Computed values

Formula & Symmetry & Functional & Result \\
\hline
AuOs$_2$Sc$_3$ & P4/mmm, #123 & PET-OMAD-S (machine-learned potential) & largest normal-mode wavenumber at the simulation cell's Brillouin-zone center 316.0 1/cm \\
CdZn$_2$HgSSe$_3$ & Cm, #8 & HSE06 & largest normal-mode wavenumber at the simulation cell's Brillouin-zone center 268.9 1/cm; ΔE$_{mix}$ vs. Cm HgZn$_3$SSe$_3$ and Cm HgCd$_3$SSe$_3$ 7.269 meV/atom \\
Hf3Mo2WN6 & R32 & PET-MAD-S 1.6 (machine-learned potential) & largest normal-mode wavenumber at the simulation cell's Brillouin-zone center 540.0 1/cm \\
MnGaSi & P4/nmm & PET-OMat-S (machine-learned potential) & largest normal-mode wavenumber at the simulation cell's Brillouin-zone center 446.9 1/cm \\
AgCuFr$_2$S$_3$O & Cm, #8 & HSE06 & largest normal-mode wavenumber at the simulation cell's Brillouin-zone center 543.0 1/cm \\
SiGeSe$_4$O$_{12}$ & P-1, #2 & r2SCAN & largest normal-mode wavenumber at the simulation cell's Brillouin-zone center 876.9 1/cm; ΔE$_{mix}$ vs. P21/c GeSe$_2$O$_6$ and P21/c SiSe$_2$O$_6$ 1.381 meV/atom \\
Ga$_3$AlSrBaO$_8$ & P3, #143 & r2SCAN+D4 & largest normal-mode wavenumber at the simulation cell's Brillouin-zone center 891.2 1/cm \\
Pd6In3HfGa2 & Cmmm & SevenNet-0 (machine-learned potential) & largest normal-mode wavenumber at the simulation cell's Brillouin-zone center 181.8 1/cm; ΔE$_{mix}$ vs. P4/mmm Pd$_2$InHf and P4/mmm Pd$_2$InGa -7.625 meV/atom \\
La$_2$SSeH$_2$ & P-3m1, #164 & PBEsol & largest normal-mode wavenumber at the simulation cell's Brillouin-zone center 1094 1/cm \\
Cs3RbAu2HCl & Pm & HSE06 & largest normal-mode wavenumber at the simulation cell's Brillouin-zone center 444.4 1/cm; ΔE$_{mix}$ vs. P2/m Cs$_4$Au$_2$HCl and P2/m Rb$_4$Au$_2$HCl 4.558 meV/atom \\
Nb2VMn3Al6 & Imm2 & HSE06 & largest normal-mode wavenumber at the simulation cell's Brillouin-zone center 432.1 1/cm; ΔE$_{mix}$ vs. F-43m VMnAl$_2$ and F-43m NbMnAl$_2$ 0.937 meV/atom \\
KScTe2 & R3m & r2SCAN & largest normal-mode wavenumber at the simulation cell's Brillouin-zone center 243.5 1/cm \\